First-principles data

crystal & symmetry & method & result & observed \\
\hline
CoO & No. 194 & DFT-HSE06 & largest site-resolved magnetic moment 2.58 μB; magnetic polarization J 0.00 T; energy gain of the FM state over the most stable alternative spin configuration -92 meV per magnetic atom & CoO (rock salt, Fm-3m): ordered moment = 3.8 μB (for Co) \\
FeO$_{5}$SiV & No. 15 & DFT-r2SCAN & largest site-resolved magnetic moment 3.82 μB; magnetic polarization J 0.39 T; magnitude of the spin polarization at the Fermi level 100 %; energy gain of the FM state over the most stable alternative spin configuration -190.4 meV per magnetic atom & - \\
AlFe$_{3}$O$_{6}$ & No. 33 & DFT-r2SCAN & largest site-resolved magnetic moment 3.80 μB; magnetic polarization J 0.57 T; energy gain of the FM state over the most stable alternative spin configuration -266 meV per magnetic atom & - \\
Ag$_{2}$F$_{6}$MnPd & No. 123 & r²SCAN+U & largest site-resolved magnetic moment 4.11 μB; magnetic polarization J 0.00 T; energy gain of the FM state over the most stable alternative spin configuration -148 meV per magnetic atom & - \\